First-principles data

When Hf3CN2 [I4/mmm, #139] is calculated with MACE-MPA-0 (machine-learned potential) (remark: without LO-TO splitting), the ω_max(Γ) is 513 cm⁻¹.
We ran r2SCAN on W4Ag3 [Fmm2, #42] ([001] axis strained uniaxially by -4.5%) and found that its cell volume per atom is 16.0 Å³/atom.
When Gd2CuO4 [I4/mmm] is calculated with PBE, the magnetic moment per atom is 1.99 μB per atom.
We ran PBE0 on Cs2PbSnBr6 [P4/mmm, #123] (-1.2% equibiaxial strain in (110)) and found that its calculated Eg is 2.36 eV.
We ran CHGNet 0.3.0 (machine-learned potential) on CrAsO4 (chromium arsenate) [I-4, #82] and found that its cell volume per atom is 16.1 Å³/atom.
When a sheet of SnTiS2Se2 is calculated with PBEsol, the mean nearest-neighbour distance is 2.493 Å, the thickness t measured between outermost atomic centres is 3.022 Å, the length of lattice vector a is 3.529 Å, the b-axis length is 6.405 Å and the average distance from the Ti site to its 6 nearest neighbors is 2.504 Å.
When ordered Sn0.5Ge0.5 [P6_3/mmc, #194] is calculated with PBE, the Fermi-surface average of vF is 9.234 10⁵ m/s.
When Hg2SeTe [R-3m] is calculated with PBEsol, the density ρ is 10.07 g/cm3, the mean nearest-neighbour distance is 2.899 Å, the length of lattice vector a is 4.127 Å, the unit-cell edge length c is 20.38 Å and the average distance from the Hg site to its 6 nearest neighbors is 2.927 Å.
When MoGeSi [I4mm, #107] ([001] axis strained uniaxially by +0.75%) is calculated with LDA, the density of states within about 0.2 eV of the Fermi energy is 0.136 states/eV per atom.
We ran MACE-MPA-0 (machine-learned potential) on MgCdZn4O6 [P3m1, #156] and found that its cell volume per atom is 13.1 Å³/atom.
When GeScSb3S7 [P3m1, #156] ([0001] axis strained uniaxially by -3%) is calculated with PBEsol, the calculated Eg (direct) is 0.473 eV.
We ran PBEsol on MnFe2Co3Ni6 [Pmm2, #25] and found that its formation energy from the elements is -0.04 eV/atom.